{"formula": "amorphous In-Ga oxide (In:Ga = 1:2)", "case": "O atom (bonded to 3 In and 1 Ga; to 2 In and 1 Ga without the defect; 2.49 Å from the defect) at interstitial H (charge -1; as H on metal; nearest metals Ga at 1.7 Å, In at 2.1 Å, Ga at 2.5 Å, Ga at 3.1 Å and Ga at 3.4 Å)", "xc": "LAK on r2SCAN geometries", "remark": "such values missed their lab check; a learned potential made the glass; usually not the lowest form at this charge", "nuclear quadrupole coupling constant C_Q of ¹⁷O [MHz]": -0.72}
{"formula": "amorphous In-Ga-Zn oxide (In:Ga:Zn = 10:1:1)", "case": "O atom (of a hydroxyl; neighbours In at 2.01 Å (which has 5 O), In at 2.16 Å (6 O), In at 2.49 Å (5 O); H at 1.043 Å; 1.04 Å from the defect) at interstitial H (charge +1; as a hydroxyl; nearest metals In at 2.5 Å, In at 2.6 Å, In at 2.6 Å, In at 2.7 Å and In at 3.2 Å)", "xc": "HSE06 on r2SCAN geometries", "remark": "such values missed their lab check; a learned potential made the glass; the sign means little, as η is near 1", "nuclear quadrupole coupling constant C_Q of ¹⁷O [MHz]": -3.38, "electric-field-gradient (EFG) asymmetry η": 0.95}
{"formula": "amorphous oxide with a metal composition of In:Ga:Zn = 3:1:1", "case": "O atom (bonded to 3 In and 1 Zn; 2.59 Å from the defect) at an O vacancy holding one H (charge -1; as H on metal; the missing O was bonded to 2 In, 1 Ga and 1 Zn; nearest metals Zn at 2.0 Å, Ga at 2.1 Å, In at 2.3 Å, In at 2.5 Å and In at 3.2 Å)", "xc": "r2SCAN meta-GGA", "remark": "such values missed their lab check; a learned potential made the glass; it may ionize in a larger cell; metals trap two of the electrons, and in HSE06 such forms are almost never as stable as charge +1", "nuclear quadrupole coupling constant C_Q of ¹⁷O [MHz]": 2.22, "electric-field-gradient (EFG) asymmetry η": 0.88}
{"formula": "amorphous In-Ga-Zn oxide (In:Ga:Zn = 2:1:3)", "case": "O atom (bonded to 4 In; 2.95 Å from the defect) at an O vacancy (charge 0; the missing O was bonded to 2 In and 2 Zn; nearest metals In at 1.3 Å, Zn at 2.1 Å, In at 2.4 Å, Zn at 3.1 Å and Zn at 3.1 Å)", "xc": "HSE06 on r2SCAN geometries", "remark": "such values missed their lab check; a learned potential made the glass", "nuclear quadrupole coupling constant C_Q of ¹⁷O [MHz]": 3.35}
{"formula": "amorphous oxide with a metal composition of In:Ga:Zn = 2:3:1", "case": "O atom (bonded to 1 In and 3 Ga; 3.00 Å from the defect) at an O vacancy with one H 5.5 Å away (charge +1; as H on metal; the missing O was bonded to 1 In and 2 Ga; the metals nearest to the vacant site are Ga at 1.8 Å, Ga at 2.1 Å, In at 2.3 Å, Ga at 2.8 Å and Ga at 3.3 Å)", "xc": "HSE06 on r2SCAN geometries", "remark": "such values missed their lab check; a learned potential made the glass", "nuclear quadrupole coupling constant C_Q of ¹⁷O [MHz]": 2.65}
{"formula": "a-InGaO (In:Ga = 1:5)", "case": "O atom (bonded to 3 Ga; 2.57 Å from the defect) at interstitial H (charge -1; as H on metal; nearest metals Ga at 1.6 Å, In at 2.1 Å, Ga at 3.0 Å, Ga at 3.0 Å and Ga at 3.3 Å)", "xc": "r2SCAN meta-GGA", "remark": "such values missed their lab check; a learned potential made the glass; usually not the lowest form at this charge", "nuclear quadrupole coupling constant C_Q of ¹⁷O [MHz]": 4.17, "electric-field-gradient (EFG) asymmetry η": 0.59}
{"formula": "amorphous oxide with a metal composition of In:Ga:Zn = 3:2:1", "case": "O atom (bonded to 1 In and 2 Ga; 2.95 Å from the defect) at interstitial H (charge +1; as a hydroxyl; nearest metals Zn at 2.3 Å, Ga at 2.4 Å, In at 2.6 Å, Ga at 3.0 Å and In at 3.0 Å)", "xc": "LAK on r2SCAN geometries", "remark": "such values missed their lab check; a learned potential made the glass", "nuclear quadrupole coupling constant C_Q of ¹⁷O [MHz]": 4.56}
{"formula": "a-InGaO (In:Ga = 3:1)", "case": "O atom (bonded to 2 In and 1 Ga at 1.85 to 2.25 Å), defect-free quenched configuration #5", "xc": "r2SCAN with semicore states", "remark": "such values missed their lab check; a learned potential made the glass", "nuclear quadrupole coupling constant C_Q of ¹⁷O [MHz]": 4.90}